Computed values

According to SevenNet-0 (machine-learned potential), Nb2Ta4Mo3 in P-3m1 has a formation energy of -0.19 eV per atom. According to r2SCAN, Li2ZnSi in F-43m has an electron band mass of 0.43 m0. At the LDA+U level, K2UBr6 in Fm-3m (remark: doubtful) shows a density of states N(E) averaged over approximately E_F ± 0.2 eV of 0.912 states/eV per atom and a DOS spin polarization near E_F of 100 %. At the r2SCAN-L level, V2MoWS8 in Pmm2 (keeping the Ta2MoWS8 lattice) shows a density of states N(E) averaged over approximately E_F ± 0.4 eV of 0.523 states/eV per atom. At the HSE06 level, La2ScAlO6 in I4/m (on the lattice of La2LuAlO6) shows a calculated smallest direct gap of 4.933 eV and a median of the optical transition energies of 9.970 eV. According to WC, La2Rh4Si4ON in P4/mmm has a density of states N(E) averaged over approximately E_F ± 0.4 eV of 0.400 states/eV per atom. According to HSE06+D3(BJ), C6H4ClN3 in P-1 (at 0.5 GPa) (remark: doubtful) has an electron band mass of 3.28 m0. At the rVV10 level, InSnCrH6 in P-6m2 shows a frequency of the lowest Γ-point optical mode (negative values denote imaginary frequencies) of -157.6 1/cm. According to HSE06, TiNb2Ru4Al in R-3m has a formation energy of -0.81 eV per atom. At the LDA level, InGaWO6 in P-31c shows an electron band mass of 1.24 m0. According to LDA, CdSiP2 in I-42d has an electron band mass of 0.34 m0. According to PBE0, hydrophilite (calcium chloride) has a calculated band gap of 7.85 eV. Measurements on it find a band gap of 10.5 eV (single crystal, XPS and quantum yield).